Within r²SCAN, Ba₂PPt₆Zn in R3̄m is found to have a Ba-5d N(EF) per eV per Ba atom of 0.25, a Pt-5d N(EF) per eV per Pt atom of 0.53, a Zn-3d N(EF) per eV per Zn atom of 0.028 and a P-3p N(EF) per eV per P atom of 0.53.

RhTa₂Ti₂ in I4/mmm was studied in r²SCAN, where its Ti-3d N(EF) per eV per Ti atom equals 0.91, its Ta-5d N(EF) per eV per Ta atom equals 0.97 and its Rh-4d N(EF) per eV per Rh atom equals 0.40.

Y3RhIr2Sn3 in P-62m was studied in r²SCAN, where its Y-4d N(EF) per eV per Y atom equals 0.49, its Rh-4d N(EF) per eV per Rh atom equals 0.40, its Ir-5d N(EF) per eV per Ir atom equals 0.45, its Sn-5s N(EF) per eV per Sn atom equals 0.014 and its Sn-5p N(EF) per eV per Sn atom equals 0.44.

GaIn₅Rh₆ in Cmmm was studied in r²SCAN, where its Rh-4d N(EF) per eV per Rh atom equals 0.79, its In-5s N(EF) per eV per In atom equals 0.019, its In-5p N(EF) per eV per In atom equals 0.25, its Ga-4s N(EF) per eV per Ga atom equals 0.017 and its Ga-4p N(EF) per eV per Ga atom equals 0.24.

Within r²SCAN, CaPt₆Sc₅ in Cmmm is found to have a Ca-3d N(EF) per eV per Ca atom of 0.23, a Sc-3d N(EF) per eV per Sc atom of 0.53 and a Pt-5d N(EF) per eV per Pt atom of 0.21.

AgNScY₂ in P4/mmm was studied in r²SCAN, where its Y-4d N(EF) per eV per Y atom equals 0.64, its Sc-3d N(EF) per eV per Sc atom equals 0.50, its Ag-4d N(EF) per eV per Ag atom equals 0.078 and its N-2p N(EF) per eV per N atom equals 0.011.

Within r²SCAN, ordered Mg₀.₂₅Zn₀.₇₅Ni in P4/mmm is found to have a Ni-3d N(EF) per eV per Ni atom of 0.28 and a Zn-3d N(EF) per eV per Zn atom of 0.010.

Within r2SCAN+U, Ir₂NiO₉Sr₃ in P3̄m1 is found to have a Sr-4d N(EF) per eV per Sr atom of 0.027, a Ni-3d N(EF) per eV per Ni atom of 0.037, an Ir-5d N(EF) per eV per Ir atom of 0.69 and an O-2p N(EF) per eV per O atom of 0.14.

Within r²SCAN, AlB2-type B₂Cr is found to have a Cr-3d N(EF) per eV per Cr atom of 0.89 and a B-2p N(EF) per eV per B atom of 0.094.

LaY₃ in R3̄m was studied in r²SCAN, where its La-5d N(EF) per eV per La atom equals 0.85, its La-4f N(EF) per eV per La atom equals 0.12 and its Y-4d N(EF) per eV per Y atom equals 0.92.

La6AlSb2 in P-62m was studied in r2SCAN+rVV10, where its La-5d N(EF) per eV per La atom equals 0.60, its La-4f N(EF) per eV per La atom equals 0.055, its Al-3p N(EF) per eV per Al atom equals 0.16, its Sb-5s N(EF) per eV per Sb atom equals 0.006 and its Sb-5p N(EF) per eV per Sb atom equals 0.065.

Within r²SCAN, AuC₂Mn₄Si in P6̄m2 is found to have a Mn-3d N(EF) per eV per Mn atom of 0.53, an Au-5d N(EF) per eV per Au atom of 0.056, a Si-3p N(EF) per eV per Si atom of 0.15 and a C-2p N(EF) per eV per C atom of 0.094.

Within r2SCAN+rVV10, BiPr in P4/mmm is found to have a Pr-5d N(EF) per eV per Pr atom of 0.37, a Bi-6s N(EF) per eV per Bi atom of 0.009 and a Bi-6p N(EF) per eV per Bi atom of 0.13.

RuPd4Al5 in P4/mmm was studied in r²SCAN, where its Ru-4d N(EF) per eV per Ru atom equals 0.29, its Pd-4d N(EF) per eV per Pd atom equals 0.18 and its Al-3p N(EF) per eV per Al atom equals 0.22.

Within r²SCAN, Cu₂NiSe₂ in Ibam is found to have a Cu-3d N(EF) per eV per Cu atom of 0.38, a Ni-3d N(EF) per eV per Ni atom of 1.04 and a Se-4p N(EF) per eV per Se atom of 0.73.

CaLa₂Ni₉ in R3̄m was studied in r²SCAN, where its Ca-3d N(EF) per eV per Ca atom equals 0.13, its La-5d N(EF) per eV per La atom equals 0.28, its La-4f N(EF) per eV per La atom equals 0.035 and its Ni-3d N(EF) per eV per Ni atom equals 0.55.